(111)-oriented L12 InSc3 surface by r²SCAN -> workfunction 3.82 eV
Nb3Cu (P4/nmm), (110) surface by r²SCAN -> workfunction 4.53 eV
(31-1)-oriented Ir2Co5 surface (C2/m, #12) by r²SCAN -> workfunction 5.16 eV
(150)-oriented Al2Mn3B2 surface (Cmmm, #65) by r²SCAN -> workfunction 4.94 eV
(105)-oriented Ag2Mg3 surface (I4/mmm, #139) by r²SCAN -> workfunction 4.03 eV
Ca2NiPd2 (Immm), (011) surface, no spin by r²SCAN -> workfunction 2.95 eV
(211)-oriented Ga3Co4Ge surface (Im-3m, #229) by r²SCAN -> workfunction 4.60 eV
(110)-oriented ordered Hf0.2Zr0.8C surface (I4/mmm, #139) by r²SCAN -> workfunction 4.07 eV
LiTiGa6 (P4/mmm), (112) surface by r²SCAN -> workfunction 4.15 eV
(31-2)-oriented Y5BS4 surface (C2/m, #12) by r²SCAN -> workfunction 2.57 eV
(100)-oriented BaO4 surface (C2/c, #15) by r2SCAN+rVV10 -> workfunction 4.58 eV
(010)-oriented PdSc2S surface (Cmcm, #63) by r2SCAN+rVV10 -> workfunction 3.07 eV
(012)-oriented PtSc2Ge surface (P21/m, #11) by r²SCAN -> workfunction 4.13 eV
(001)-oriented α-Nb2C surface (Pnma, #62) by r²SCAN -> workfunction 3.68 eV
ScNi8P2 (C2/m), (010) surface, no spin by r²SCAN -> workfunction 4.63 eV
(100)-oriented IrMg6 surface (Cmcm, #63) by r²SCAN -> workfunction 3.40 eV